First-principles data

## cubic C in No. 227, Li interstitial at the Lomer dislocation, Burgers vector 1/2⟨110⟩, line along ⟨110⟩, glide plane (001), core structure: 5/7 ring, one defect per 10.1 Å of line
r2SCAN meta-GGA results
remark: the crystal between the cell's cores is strongly sheared
nearest-neighbor distance of Li at the dislocation core, charge state 0: 1.79 Å
Loewdin partial charge of the lithium atom at the dislocation core, for overall defect charge 0: 0.79 e
Hirshfeld-projected atomic moment of lithium at the dislocation core for defect charge 0: 0.02 Bohr magnetons
lowest-energy site to core center distance (q = 0): 0.4 Å
excess Voronoi volume of its most stable site in the clean dislocation core, for charge state 0: 15.4 %

## SiC in P63mc, interstitial Li at the Si core of the basal 90° Shockley partial, 4H polytype, Burgers vector 1/3⟨1-100⟩, line along ⟨11-20⟩, glide plane (0001), core structure: glide set, with the double-period reconstruction, one defect per 12.3 Å of line
r2SCAN meta-GGA results
dNN(Li), bulk, q = +1: 1.89 Å
net charge on the lithium atom from Löwdin population analysis, for the bulk defect with total charge +1: 0.79 e